With r2SCAN+rVV10, we obtain for Be-Sn co-doped wurtzite AlN with 12.5% Be and 12.5% Sn on the cation sites (unstressed single-domain crystal, disorder represented by a single Al36Be6Sn6N48 quasirandom cell) a piezoelectric tensor component e33 at fixed internal coordinates of -0.46 C/m2, a piezoelectric tensor component e33, internal-displacement contribution of 2.01 C/m2 and an unrelaxed-ion elastic constant C33 of 460 GPa. With r2SCAN+rVV10, we obtain for Li-Sc co-doped wurtzite ZnO with 25% Li and 25% Sc on the cation sites (unstressed single-domain crystal, disorder represented by a single Zn24Li12Sc12O48 quasirandom cell) a piezoelectric tensor component e33 at fixed internal coordinates of -0.23 C/m2, a piezoelectric tensor component e33, internal-displacement contribution of 3.60 C/m2 and an unrelaxed-ion elastic constant C33 of 240 GPa. Calculations on wurtzite Al0.67Sc0.33N:Zn (6.25% of cation sites) with compensating N vacancies (2.08% of N sites) (unstressed single-domain crystal, disorder represented by a single Al29Sc16Zn3N47 quasirandom cell) with r2SCAN+rVV10 yield a piezoelectric tensor component e33 at fixed internal coordinates of -0.49 C/m2, a piezoelectric tensor component e33, internal-displacement contribution of 3.01 C/m2 and an unrelaxed-ion elastic constant C33 of 354 GPa. Calculations on Pca2₁ ZrO2 with 3.12% Sn on the cation sites (fully relaxed (zero stress), one Zr31SnO64 SQS realization, single ferroelectric domain, Voigt axes 1 ∥ long lattice vector and 3 ∥ P counted from fluorite) with r2SCAN+rVV10 yield a piezoelectric tensor component e33 at fixed internal coordinates of 0.65 C/m2, a piezoelectric tensor component e33, internal-displacement contribution of -2.48 C/m2 and an unrelaxed-ion elastic constant C33 of 423 GPa. With r2SCAN+rVV10, we obtain for Sc-substituted wurtzite AlN (25% cation-site substitution) ((0001) film, +1% biaxial strain, one Al36Sc12N48 SQS, single-domain) a piezoelectric tensor component e33 at fixed internal coordinates of -0.43 C/m2, a piezoelectric tensor component e33, internal-displacement contribution of 2.99 C/m2 and an unrelaxed-ion elastic constant C33 of 374 GPa. With r2SCAN+rVV10, we obtain for polar orthorhombic (Pca21) ZrO2 with Ba on 3.12% of the cation sites and compensating vacancies on 1.56% of the O sites (stress-free, one quasi-random Zr31BaO63 cell, single domain, axis 1 the long one and 3 along the polarization as counted from fluorite) a piezoelectric tensor component e33 at fixed internal coordinates of 0.61 C/m2, a piezoelectric tensor component e33, internal-displacement contribution of -2.23 C/m2 and an unrelaxed-ion elastic constant C33 of 407 GPa. With r2SCAN+rVV10, we obtain for vacancy-compensated Sr-doped Pca2₁ HfO2, Sr on 6.25% of cation sites and vacancies on 3.12% of O sites ((111) layer strained biaxially by +2%, random alloy modelled by a single Hf30Sr2O62 SQS, no domain walls, long axis as 1 and polarization direction as 3, fluorite taken as the nonpolar reference) (remark: the polar phase is strongly distorted) a piezoelectric tensor component e33 at fixed internal coordinates of 0.42 C/m2, a piezoelectric tensor component e33, internal-displacement contribution of -1.47 C/m2 and an unrelaxed-ion elastic constant C33 of 435 GPa. With r2SCAN+rVV10, we obtain for Zn-Zr co-doped wurtzite AlN with 16.7% Zn and 16.7% Zr on the cation sites ((0001) film, 0% biaxial strain, one Al32Zn8Zr8N48 SQS, single-domain) a piezoelectric tensor component e33 at fixed internal coordinates of -0.62 C/m2, a piezoelectric tensor component e33, internal-displacement contribution of 2.71 C/m2 and an unrelaxed-ion elastic constant C33 of 408 GPa. With r2SCAN+rVV10, we obtain for Lu-substituted wurtzite Al0.83Sc0.17N (16.7% cation-site substitution) (unstressed single-domain crystal, disorder represented by a single Al32Sc8Lu8N48 quasirandom cell) a piezoelectric tensor component e33 at fixed internal coordinates of -0.49 C/m2, a piezoelectric tensor component e33, internal-displacement contribution of 2.77 C/m2 and an unrelaxed-ion elastic constant C33 of 368 GPa. With r2SCAN+rVV10, we obtain for polar orthorhombic (Pca21) ZrO2 with Lu on 12.5% of the cation sites and Nb on 12.5% of the cation sites (fully relaxed (zero stress), one Zr24Lu4Nb4O64 SQS realization, single ferroelectric domain, Voigt axes 1 ∥ long lattice vector and 3 ∥ P counted from fluorite) a piezoelectric tensor component e33 at fixed internal coordinates of 0.66 C/m2, a piezoelectric tensor component e33, internal-displacement contribution of -2.43 C/m2 and an unrelaxed-ion elastic constant C33 of 419 GPa. With r2SCAN+rVV10, we obtain for vacancy-compensated Gd-doped Pca2₁ HfO2, Gd on 6.25% of cation sites and vacancies on 1.56% of O sites ((111) layer strained biaxially by +1%, random alloy modelled by a single Hf30Gd2O63 SQS, no domain walls, long axis as 1 and polarization direction as 3, fluorite taken as the nonpolar reference) a piezoelectric tensor component e33 at fixed internal coordinates of 0.57 C/m2, a piezoelectric tensor component e33, internal-displacement contribution of -1.91 C/m2 and an unrelaxed-ion elastic constant C33 of 432 GPa. With r2SCAN+rVV10, we obtain for Li-P co-doped wurtzite AlN with 12.5% Li and 12.5% P on the cation sites (unstressed single-domain crystal, disorder represented by a single Al36Li6P6N48 quasirandom cell) a piezoelectric tensor component e33 at fixed internal coordinates of -0.33 C/m2, a piezoelectric tensor component e33, internal-displacement contribution of 1.89 C/m2 and an unrelaxed-ion elastic constant C33 of 460 GPa. With r2SCAN+rVV10, we obtain for polar orthorhombic (Pca21) Hf0.5Zr0.5O2 with La on 6.25% of the cation sites and P on 6.25% of the cation sites (fully relaxed (zero stress), one Hf14Zr14La2P2O64 SQS realization, single ferroelectric domain, Voigt axes 1 ∥ long lattice vector and 3 ∥ P counted from fluorite) (remark: the polar phase is strongly distorted; a more distorted form of the stress-free polar phase is lower; functionals disagree widely) a piezoelectric tensor component e33 at fixed internal coordinates of 0.44 C/m2 and a piezoelectric tensor component e33, internal-displacement contribution of -2.23 C/m2. Calculations on Ga-Y co-doped wurtzite AlN with 8.33% Ga and 8.33% Y on the cation sites (unstressed single-domain crystal, disorder represented by a single Al40Ga4Y4N48 quasirandom cell) with r2SCAN+rVV10 yield a piezoelectric tensor component e33 at fixed internal coordinates of -0.51 C/m2, a piezoelectric tensor component e33, internal-displacement contribution of 2.07 C/m2 and an unrelaxed-ion elastic constant C33 of 437 GPa. Calculations on Pca2₁ ZrO2 with an uncompensated oxygen-vacancy concentration of 1.56% of the O sublattice (at zero stress, Zr32O63 supercell without domain walls, tensor axes: 1 long axis, 3 along P (P = 0 in fluorite)) with r2SCAN+rVV10 yield a piezoelectric tensor component e33 at fixed internal coordinates of 0.67 C/m2, a piezoelectric tensor component e33, internal-displacement contribution of -2.52 C/m2 and an unrelaxed-ion elastic constant C33 of 413 GPa. With r2SCAN+rVV10, we obtain for Li-Ti co-doped wurtzite GaN with 4.17% Li and 8.33% Ti on the cation sites (unstressed single-domain crystal, disorder represented by a single Ga42Ti4Li2N48 quasirandom cell) a piezoelectric tensor component e33 at fixed internal coordinates of -0.94 C/m2, a piezoelectric tensor component e33, internal-displacement contribution of 1.77 C/m2 and an unrelaxed-ion elastic constant C33 of 436 GPa. With r2SCAN+rVV10, we obtain for polar orthorhombic (Pca21) Hf0.5Zr0.5O2 with Y on 12.5% of the cation sites and Ta on 12.5% of the cation sites (fully relaxed (zero stress), one Hf12Zr12Y4Ta4O64 SQS realization, single ferroelectric domain, Voigt axes 1 ∥ long lattice vector and 3 ∥ P counted from fluorite) a piezoelectric tensor component e33 at fixed internal coordinates of 0.63 C/m2, a piezoelectric tensor component e33, internal-displacement contribution of -2.32 C/m2 and an unrelaxed-ion elastic constant C33 of 434 GPa. With r2SCAN+rVV10, we obtain for Y–Gd co-doped polar o-phase ZrO2 (Pca2_1) with Y on 6.25% and Gd on 6.25% of cation sites, compensated by vacancies on 3.12% of O sites (fully relaxed (zero stress), one Zr28Y2Gd2O62 SQS realization, single ferroelectric domain, Voigt axes 1 ∥ long lattice vector and 3 ∥ P counted from fluorite) (remark: a more distorted form of the stress-free polar phase is lower) a piezoelectric tensor component e33 at fixed internal coordinates of 0.54 C/m2, a piezoelectric tensor component e33, internal-displacement contribution of -1.54 C/m2 and an unrelaxed-ion elastic constant C33 of 413 GPa. With r2SCAN+rVV10, we obtain for Pca2₁ ZrO2 with 12.5% Ti on the cation sites ((111) layer strained biaxially by +2%, random alloy modelled by a single Zr28Ti4O64 SQS, no domain walls, long axis as 1 and polarization direction as 3, fluorite taken as the nonpolar reference) (remark: the polar phase is strongly distorted) a piezoelectric tensor component e33 at fixed internal coordinates of 0.55 C/m2, a piezoelectric tensor component e33, internal-displacement contribution of -3.50 C/m2 and an unrelaxed-ion elastic constant C33 of 425 GPa. With r2SCAN+rVV10, we obtain for Zn-Zr co-doped wurtzite AlN with 8.33% Zn and 8.33% Zr on the cation sites (unstressed single-domain crystal, disorder represented by a single Al40Zn4Zr4N48 quasirandom cell) a piezoelectric tensor component e33 at fixed internal coordinates of -0.53 C/m2, a piezoelectric tensor component e33, internal-displacement contribution of 2.29 C/m2 and an unrelaxed-ion elastic constant C33 of 438 GPa. With r2SCAN+rVV10, we obtain for Gd-substituted wurtzite Al0.83Sc0.17N (12.5% cation-site substitution) (unstressed single-domain crystal, disorder represented by a single Al34Sc8Gd6N48 quasirandom cell) a piezoelectric tensor component e33 at fixed internal coordinates of -0.53 C/m2, a piezoelectric tensor component e33, internal-displacement contribution of 2.69 C/m2 and an unrelaxed-ion elastic constant C33 of 372 GPa. With r2SCAN+rVV10, we obtain for Hf0.5Zr0.5O2, polar orthorhombic phase (Pca21) ((001) layer strained biaxially by -2%, random alloy modelled by a single Hf16Zr16O64 SQS, no domain walls, long axis as 1 and polarization direction as 3, fluorite taken as the nonpolar reference) a piezoelectric tensor component e33 at fixed internal coordinates of 0.68 C/m2, a piezoelectric tensor component e33, internal-displacement contribution of -1.58 C/m2 and an unrelaxed-ion elastic constant C33 of 454 GPa. With r2SCAN+rVV10, we obtain for Pca2₁ Hf0.5Zr0.5O2 with 9.38% Ge on the cation sites (fully relaxed (zero stress), one Zr15Hf14Ge3O64 SQS realization, single ferroelectric domain, Voigt axes 1 ∥ long lattice vector and 3 ∥ P counted from fluorite) a piezoelectric tensor component e33 at fixed internal coordinates of 0.53 C/m2, a piezoelectric tensor component e33, internal-displacement contribution of -2.50 C/m2 and an unrelaxed-ion elastic constant C33 of 452 GPa. With r2SCAN+rVV10, we obtain for Pca2₁ HfO2 with 6.25% Ce on the cation sites ((111) layer strained biaxially by +3%, random alloy modelled by a single Hf30Ce2O64 SQS, no domain walls, long axis as 1 and polarization direction as 3, fluorite taken as the nonpolar reference) (remark: functionals disagree widely) a piezoelectric tensor component e33 at fixed internal coordinates of 0.59 C/m2 and a piezoelectric tensor component e33, internal-displacement contribution of -2.47 C/m2.